Computed values

formula  symmetry  case  functional  density of states within about 0.4 eV of the Fermi level [states/eV per atom]
rock-salt HfN  Fm-3m  neutral N vacancy, 32-atom cell  GGA-PBE  0.306